{"compound": "N1 Ta2", "space_group": "P-31m", "system": "Cr in solid solution, rich limits from the elemental reference phases or the onset of spontaneous vacancy formation, neglecting secondary compound phases", "method": "optB86b-vdW on r2SCAN geometries", "remark": "the same calculation in r2SCAN missed its lab check", "equilibrium activation energy of diffusion by Ta vacancies, from its most stable site (Ta-rich) [eV]": 5.28, "equilibrium activation energy of diffusion by Ta vacancies, from its most stable site (N-rich) [eV]": 3.74}
{"compound": "N1 Ta1", "space_group": "P-6m2", "system": "Sb in solid solution, rich limits from the elemental reference phases or the onset of spontaneous vacancy formation, neglecting secondary compound phases", "method": "PBEsol on r2SCAN geometries", "remark": "the same calculation in r2SCAN missed its lab check", "equilibrium activation energy of diffusion by Ta vacancies, from its most stable site (Ta-rich) [eV]": 7.00, "equilibrium activation energy of diffusion by Ta vacancies, from its most stable site (N-rich) [eV]": 4.33}